Computed values

- monoclinic Cu$_{7}$Pd$_{3}$ (space group C2/m): r2SCAN meta-GGA heat of formation -0.11 eV per atom
- tetragonal Rh$_{4}$Cr (space group I4/m): DFT (PBEsol) heat of formation -0.06 eV per atom
- monoclinic ReCrRh$_{6}$As$_{8}$ (space group Cm): DFT (PBEsol) heat of formation -0.40 eV per atom
- TiCu7Au2 (space group C2/m): DFT (PBEsol) heat of formation -0.07 eV per atom
- MgRh6SiAs3 (space group P-6m2): AM05 (remark: doubtful: it includes the strain energy of another functional's geometry) heat of formation -0.67 eV per atom
- monoclinic ordered Zr$_{0.25}$Ti$_{0.75}$Se$_{2}$ (space group P2/m): r2SCAN+D3(BJ) heat of formation -1.36 eV per atom
- SnSSe (space group Pccm): r2SCAN+D3(BJ) heat of formation -0.39 eV per atom
- monoclinic Zn$_{5}$MgSSe$_{5}$ (space group Pm): DFT-LDA (remark: doubtful: it includes the strain energy of another functional's geometry) heat of formation -0.71 eV per atom
- Mg2Cd3STe4 (space group R3m): r2SCAN meta-GGA heat of formation -0.82 eV per atom
- tetragonal Hg$_{3}$BeTe$_{4}$ (space group I$\bar{4}$2m): MACE-MPA-0 (machine-learned potential) heat of formation -0.22 eV per atom
- rhombohedral ordered ZnTe$_{0.75}$Se$_{0.25}$ (space group R$\bar{3}$m): r2SCAN+D3(BJ) heat of formation -0.48 eV per atom
- AgCuSb (space group I4/mmm): DFT-LDA (remark: doubtful: it includes the strain energy of another functional's geometry) heat of formation 0.12 eV per atom
- Au3Zn5Cu3 (space group Cm): BLYP (remark: doubtful: it includes the strain energy of another functional's geometry) heat of formation -0.10 eV per atom
- hexagonal FeZr$_{6}$As$_{2}$ (space group P$\bar{6}$2m): PET-OMat-S (machine-learned potential) heat of formation -0.70 eV per atom
- hexagonal SnPtSc (space group P$\bar{6}$2m): WC heat of formation -1.05 eV per atom
- tetragonal CdCu$_{2}$GeS$_{4}$ (space group I$\bar{4}$2m): SG4 (remark: doubtful: it includes the strain energy of another functional's geometry) heat of formation -0.38 eV per atom
- orthorhombic RuCs$_{2}$F$_{2}$IBr$_{3}$ (space group Fmm2): SevenNet-0 (machine-learned potential) (remark: doubtful: it relaxed to a cell whose proportions differ from the given one's by over 8%) heat of formation -1.44 eV per atom
- monoclinic ordered Zr$_{2}$Se$_{0.5}$S$_{0.5}$ (space group C2/m): HSE06 hybrid DFT (remark: doubtful: it includes the strain energy of another functional's geometry) heat of formation -1.14 eV per atom
- trigonal Sn$_{2}$VSe$_{6}$ (space group P$\bar{3}$1m), ultrathin sheet, 1L: rev-vdW-DF2 heat of formation -0.32 eV per atom
- monoclinic Nb$_{2}$TiSiGe$_{5}$ (space group C2): optB86b-vdW (remark: doubtful: it includes the strain energy of another functional's geometry) heat of formation -0.43 eV per atom
- NbVCrCo (space group I4/mmm): r2SCAN meta-GGA (remark: doubtful) heat of formation -0.01 eV per atom
- tetragonal Y$_{2}$GeMoO$_{8}$ (space group I$\bar{4}$): HSE06 hybrid DFT heat of formation -2.74 eV per atom
- orthorhombic CuRhCa$_{3}$ (space group Pmmn): HSE06 hybrid DFT (remark: doubtful: it includes the strain energy of another functional's geometry) heat of formation -0.24 eV per atom
- tetragonal GaIrZr$_{4}$ (space group I422): WC (remark: doubtful: it includes the strain energy of another functional's geometry) heat of formation -0.55 eV per atom
- tetragonal NiY$_{2}$N$_{2}$ (space group I4/mmm): DFT-LDA (remark: doubtful: it includes the strain energy of another functional's geometry) heat of formation -1.63 eV per atom
- tetragonal Zr$_{2}$N$_{2}$O (space group I4/mmm): HSE06 hybrid DFT heat of formation -2.27 eV per atom
- In5Sn2Bi4 (space group P2/m): WC (remark: doubtful: it includes the strain energy of another functional's geometry) heat of formation 0.04 eV per atom
- orthorhombic Zr$_{5}$CN$_{4}$ (space group Immm): r2SCAN meta-GGA heat of formation -1.80 eV per atom
- rhombohedral Zr$_{3}$O (space group R$\bar{3}$c): SevenNet-0 (machine-learned potential) heat of formation -1.37 eV per atom
- monoclinic GeSi$_{5}$ (space group P2/c): r2SCAN+rVV10 heat of formation 0.00 eV per atom
- monoclinic Mo$_{3}$Ta$_{5}$ (space group C2/m): r2SCAN+SOC (remark: doubtful: it includes the strain energy of another functional's geometry) heat of formation -0.16 eV per atom
- CsK2HSe2O8 (space group Cm): r2SCAN meta-GGA heat of formation -1.37 eV per atom